Calculated properties

## Ar at the Σ19 (116)[1-10] symmetric tilt grain boundary in bcc Mo, one solute atom per 0.61 nm²
RPBE results
remark: the same calculation in r2SCAN missed its lab check
solute binding energy at the most stable site relative to a substitutional site in bulk Mo, negative if bound: -2.65 eV

## In at the coincidence interface of Mo(110) with N-terminated TiN(111), one solute atom per 0.98 nm², matched at 14:13 surface cells, rotated by 0.8°, TiN strained by 0.2% and -2.7%
DFT (PBEsol) results
remark: not checked against measurements; an idealized interface, with no sites tried inside the TiN
solute binding energy at the most stable site relative to a substitutional site in bulk Mo, negative if bound: -0.40 eV